Computed values

B2GP-PLYP-D3(BJ)//ωB97X-D3(BJ) gives the gas-phase dissociative electron attachment e⁻ + EtNH2 → CH2NH2⁻ + CH3 (parent molecule: ethylamine) (remark: not checked against measurements) a thermochemical threshold energy at 0 K of 4.00 eV.
B2GP-PLYP-D3(BJ)//ωB97X-D3(BJ) predicts that electron-impact ion-pair formation from gas-phase SnCl3(OSiH3) giving SnCl2(OSiH3)⁺ and Cl⁻ (remark: not checked against measurements) has a thermochemical threshold energy at 0 K of 8.44 eV.
B2GP-PLYP-D3(BJ)//ωB97X-D3(BJ) gives the MoH2⁺ (rearranged) + Cl + 2e⁻ channel in the electron ionization of gas-phase MoH2Cl (remark: not checked against measurements) a thermochemical threshold energy at 0 K of 10.94 eV.
ωB97M-V//ωB97X-D3(BJ) gives the gas-phase ion-pair formation e⁻ + SiMe2F(NHSiMe3) → SiMe2(NHSiMe3)⁺ + F⁻ + e⁻ (remark: not checked against measurements) a thermochemical threshold energy at 0 K of 8.96 eV.
PBE0-D3(BJ)//ωB97X-D3(BJ) predicts that IF2⁺ formation from gas-phase IF3 (e⁻ + IF3 → IF2⁺ + F + 2e⁻) (remark: not checked against measurements) has a thermochemical threshold energy at 0 K of 12.83 eV.
r2SCAN-D4//ωB97X-D3(BJ) gives the gas-phase dissociative ionization e⁻ + WOF4(NHMe2) → WOF3(NHMe2) + F⁺ + 2 e⁻ (remark: not checked against measurements) a thermochemical threshold energy at 0 K of 22.79 eV.
ωB97M-V//ωB97X-D3(BJ) gives electron-impact ion-pair formation from gas-phase FeBr(CO) giving Fe(CO)⁺ and Br⁻ (remark: not checked against measurements; unsure, as CCSD(T) disagrees) a thermochemical threshold energy at 0 K of 7.43 eV.
r2SCAN-D4//ωB97X-D3(BJ) predicts that GeH2Br⁻ formation by electron attachment to gas-phase GeH3Br with loss of a neutral hydrogen atom (remark: not checked against measurements) has a thermochemical threshold energy at 0 K of 1.03 eV.
ωB97M-V//ωB97X-D3(BJ) predicts that the PtCl(CO)⁻ + CO channel of dissociative attachment to PtCl(CO)2 in the gas phase (remark: not checked against measurements) has a thermochemical threshold energy at 0 K of -2.52 eV.
PBE0-D3(BJ)//ωB97X-D3(BJ) gives the gas-phase ion-pair formation e⁻ + ZnEtI → ZnI⁻ + C2H5⁺ + e⁻ (remark: not checked against measurements) a thermochemical threshold energy at 0 K of 8.61 eV.
r2SCAN-D4//ωB97X-D3(BJ) predicts that the gas-phase ion-pair formation e⁻ + AlMe(iPr) → Al(iPr)⁺ + CH3⁻ + e⁻ (remark: not checked against measurements) has a thermochemical threshold energy at 0 K of 9.15 eV.
B2GP-PLYP-D3(BJ)//ωB97X-D3(BJ) gives the gas-phase dissociative ionization e⁻ + 4-MeC6H4NH2 → C7H8N (SMILES Cc1ccc([NH])cc1) + H⁺ + 2 e⁻ (parent molecule: 4-methylaniline) (remark: this method's mean absolute error is over its lab check's limit; spin-contaminated) a thermochemical threshold energy at 0 K of 17.51 eV.
CCSD(T)//ωB97X-D3(BJ) gives the reaction NbH3(g) + e⁻ → NbH2(g) + H⁻(g) (remark: not checked against measurements; a structure keeps a stray imaginary mode) a thermochemical threshold energy at 0 K of 2.01 eV.
ωB97M-V//ωB97X-D3(BJ) gives the gas-phase dissociative ionization e⁻ + SeH(NMe2) → Se(NMe2)⁺ + H + 2 e⁻ (remark: not checked against measurements) a thermochemical threshold energy at 0 K of 10.47 eV.
B2GP-PLYP-D3(BJ)//ωB97X-D3(BJ) predicts that the gas-phase dissociative ionization e⁻ + MoCl4I → MoCl4⁺ + I + 2 e⁻ (remark: not checked against measurements) has a thermochemical threshold energy at 0 K of 9.59 eV.
CCSD(T)//ωB97X-D3(BJ) gives electron-impact ion-pair formation from gas-phase LaHCl2 giving LaCl2⁺ and H⁻ (remark: not checked against measurements) a thermochemical threshold energy at 0 K of 8.12 eV.
r2SCAN-D4//ωB97X-D3(BJ) predicts that the gas-phase ion-pair formation e⁻ + RhMeCl2 → RhCl2⁻ + CH3⁺ + e⁻ (remark: not checked against measurements; a ground state's spin is unsure) has a thermochemical threshold energy at 0 K of 9.08 eV.
r2SCAN-D4//ωB97X-D3(BJ) gives electron-impact ion-pair formation from gas-phase MoOCl giving MoO⁺ and Cl⁻ (remark: not checked against measurements; a ground state's spin is unsure) a thermochemical threshold energy at 0 K of 8.82 eV.
PBE0-D3(BJ)//ωB97X-D3(BJ) gives the reaction LaI2(OH)(g) + e⁻ → LaI2(g) + OH⁺(g) + 2e⁻ (remark: not checked against measurements) a thermochemical threshold energy at 0 K of 18.32 eV.
B2GP-PLYP-D3(BJ)//ωB97X-D3(BJ) predicts that the gas-phase dissociative electron attachment e⁻ + SiCl3(OMe) → SiCl2(OMe) + Cl⁻ (remark: not checked against measurements) has a thermochemical threshold energy at 0 K of 1.24 eV.
PBE0-D3(BJ)//ωB97X-D3(BJ) gives the reaction AsOBr2(g) + e⁻ → AsOBr(g) + Br⁻(g) (remark: not checked against measurements) a thermochemical threshold energy at 0 K of -2.22 eV.
B2GP-PLYP-D3(BJ)//ωB97X-D3(BJ) gives the SbH2⁻ + NCO channel of dissociative attachment to SbH2(NCO) in the gas phase (remark: not checked against measurements) a thermochemical threshold energy at 0 K of 2.04 eV.
PBE0-D3(BJ)//ωB97X-D3(BJ) predicts that the gas-phase dissociative ionization e⁻ + GeH3(NEt2) → GeH2(NEt2) + H⁺ + 2 e⁻ (remark: not checked against measurements) has a thermochemical threshold energy at 0 K of 16.82 eV.
CCSD(T)//ωB97X-D3(BJ) gives the gas-phase dissociative electron attachment e⁻ + La(SiH3)Cl2 → LaCl2⁻ + SiH3 (remark: not checked against measurements) a thermochemical threshold energy at 0 K of 0.91 eV.
CCSD(T)//ωB97X-D3(BJ) gives the reaction Cl2O(g) + e⁻ → ClO(g) + Cl⁻(g) (remark: not checked against measurements) a thermochemical threshold energy at 0 K of -2.10 eV.
r2SCAN-D4//ωB97X-D3(BJ) predicts that the gas-phase dissociative ionization e⁻ + TeMeBr → TeMe⁺ + Br + 2 e⁻ (remark: not checked against measurements) has a thermochemical threshold energy at 0 K of 10.50 eV.
CCSD(T)//ωB97X-D3(BJ) gives the reaction P(OH)3(g) + e⁻ → P(OH)2(g) + OH⁺(g) + 2e⁻ (remark: not checked against measurements) a thermochemical threshold energy at 0 K of 17.44 eV.
CCSD(T)//ωB97X-D3(BJ) gives the gas-phase ion-pair formation e⁻ + GaMe(CF3) → Ga(CF3)⁺ + CH3⁻ + e⁻ (remark: not checked against measurements) a thermochemical threshold energy at 0 K of 9.84 eV.
ωB97M-V//ωB97X-D3(BJ) predicts that the gas-phase ion-pair formation e⁻ + TaF3Cl → TaF3⁺ + Cl⁻ + e⁻ (remark: not checked against measurements) has a thermochemical threshold energy at 0 K of 8.78 eV.
ωB97M-V//ωB97X-D3(BJ) gives the gas-phase dissociative electron attachment e⁻ + MoMeCl5 → MoCl5⁻ + CH3 (remark: not checked against measurements; far from the other functionals) a thermochemical threshold energy at 0 K of -4.07 eV.
r2SCAN-D4//ωB97X-D3(BJ) gives the gas-phase dissociative electron attachment e⁻ + InMe2(iPr) → InMe(iPr)⁻ + CH3 (remark: not checked against measurements) a thermochemical threshold energy at 0 K of 1.16 eV.
CCSD(T)//ωB97X-D3(BJ) predicts that the gas-phase dissociative electron attachment e⁻ + Si3H8 → SiH(SiH3)2⁻ + H (remark: not checked against measurements) has a thermochemical threshold energy at 0 K of 1.50 eV.